Simulation summary

- triclinic Ag4In4Se5S3 (P1): r2SCAN hole mass (harmonic mean over directions) 0.282 m_e, energy of mixing from AgInS2 and AgInSe2 in the Pna21 structure 1.731 meV/atom
- monoclinic GeSeTe (C2/m), 2D sheet, layer count 2: rVV10 density of states within about 0.2 eV of the Fermi level 0.412 states/eV per atom
- orthorhombic gold copper indium antimonide (Au7CuIn2Sb2) (Fmmm), Ag_Au (6-fold site), 1/14 substitution: AM05 density of states within about 0.4 eV of the Fermi level 0.380 states/eV per atom
- Cs2TlSb (Imm2), (100) surface, 13.8 Å film: PET-MAD-S 1.6 (machine-learned potential) surface energy 0.31 J/m2
- Co5Pd (P-3m1), Ag substituting for Pd, 12.5% Ag: r2SCAN density of states within about 0.4 eV of the Fermi level 0.758 states/eV per atom, spin polarisation near the Fermi level -64.54 %, net spin moment of the cell 73.86 μB, largest spin moment on one atom 2.020 μB
- Ti4GaSn (P-6m2), Ge substituting for Ga, 1 in 6: HSE06 substitution energy -0.44 eV
- tetragonal NaBGeO4 (I-4): HSE06 volume 11.5 Å³/atom
- monoclinic intermetallic Ni3Al8 (C2/m), Cu_Ni (next to 12 Al), 1/9 substitution: r2SCAN lattice constant a 8.488 Å, lattice constant b 3.735 Å, lattice constant c 9.818 Å, mean distance from the doped site to its 12 nearest neighbours 2.707 Å, change in volume per atom 0.793 %
- t-LaVO4, In_V, 1/6 substitution: PBEsol substitution energy 9.23 eV
- orthorhombic ordered Sc0.5In0.5N (Pmc2_1), Sc_i^0, relative to the pure elements, supercell of 32 atoms: PET-OMat-S (machine-learned potential) formation energy 1.13 eV
- Ga6P5As (P31m), (10-10) surface, 11.6 Å film: HISS electron affinity 3.65 eV
- orthorhombic intermetallic SrPd12 (Immm), N_i^0, 26-atom supercell, Pd-rich conditions: PET-OMAD-S (machine-learned potential) formation energy 0.63 eV
- triclinic Al5NAs3Sb (P1), Si_Sb, 1/4 substitution: LDA (remark: doubtful: it includes the strain energy of another functional's geometry) substitution energy 0.64 eV
- trigonal In2Al4N5As (P3m1), Ga_In (site 1 of 2), 1/6 substitution: r2SCAN substitution energy -1.33 eV
- tetragonal EuBi2O4Cl (P4/mmm), Se_Cl, 1/4 substitution: PBEsol substitution energy 2.29 eV
- tetragonal intermetallic ScTiNi4Al2 (P4/mmm), In_Al (14-fold site), 1/8 substitution: BEEF-vdW density of states within about 0.4 eV of the Fermi level 0.681 states/eV per atom
- tetragonal intermetallic Ti5Ru4Zn (P4/mmm), Va_Ti^0 (site 1 of 3), relative to the pure elements, supercell of 40 atoms: SevenNet-0 (machine-learned potential) formation energy 3.05 eV
- tetragonal La2AsTe (P4/mmm), As_Te^0, relative to the pure elements, supercell of 32 atoms: MACE-MPA-0 (machine-learned potential) formation energy -0.25 eV
- VCo3 (Pm-3m), Ru substituting for V, 1 in 8: LDA density of states within about 0.4 eV of the Fermi level 1.127 states/eV per atom
- monoclinic cadmium mercury zinc sulfide (CdHgZn3S5) (Pm): PBEsol mean distance from Hg to its 4 nearest neighbours 2.509 Å, mean distance from Cd to its 4 nearest neighbours 2.488 Å
- triclinic gold silver indium antimonide (Au5Ag2In6Sb2) (P1), Pb_In (site 4 of 6), 1/12 substitution: HSE06 density of states within about 0.4 eV of the Fermi level 0.281 states/eV per atom
- rhombohedral yttrium lutetium oxide (YLuO3) (R3c), (11-20) facet, 11.4 Å slab: PBEsol calculated smallest direct gap 3.256 eV
- YAB (YAl3B4O12), Zn_Al, 1/6 substitution: r2SCAN lattice constant a 9.330 Å, lattice constant c 7.318 Å, mean distance from the doped site to its 6 nearest neighbours 2.032 Å, change in volume per atom 2.095 %
- orthorhombic GaBAsSb (Pmm2), Sb_Ga^0, relative to the pure elements, supercell of 32 atoms: HSE06 (remark: doubtful: it includes the strain energy of another functional's geometry) formation energy 2.92 eV
- tetragonal intermetallic Nb2Pt9Au (P4/mmm), Va_Pt^0 (site 4 of 4), 24-site supercell: HSE06 density of states within about 0.4 eV of the Fermi level 0.322 states/eV per atom
- trigonal potassium sodium iron oxide (K3NaFe2O8) (P-3m1), Os_Fe, 1/4 substitution: r2SCAN calculated widest gap near the Fermi level 1.401 eV, calculated gap between filled and empty levels 0.000 eV
- indium cobalt nickel antimonide (In2CoNiSb2), (11-20)-cut slab, film thickness ~9 Å, {110}-oriented with respect to the parent cubic axes, Ag in place of the outermost Co: HSE06 density of states within about 0.2 eV of the Fermi level 0.265 states/eV per atom
- Rb5NaO2Te (P4/mmm), neutral Na vacancy, 36-atom cell: EV93 net spin moment of the cell 1.005 μB, largest spin moment on one atom 0.265 μB
- hexagonal intermetallic U3FePt2Ga3 (P-6): r2SCAN (remark: doubtful) net magnetic moment 0.60 μB/atom
- rhombohedral magnesium lead sulfide (MgPb3S4) (R-3m): HSE06 formation energy -0.77 eV/atom
- Rb2CdO2 (Pbcn), (001) surface, 12.6 Å film: PBEsol+D3 ionization energy 2.69 eV
- tetragonal intermetallic Rh4Co (I4/m), Co_Rh^0, 30-site supercell: PBEsol density of states within about 0.4 eV of the Fermi level 1.424 states/eV per atom, spin polarisation near the Fermi level -2.53 %, net spin moment of the cell 14.04 μB, largest spin moment on one atom 1.647 μB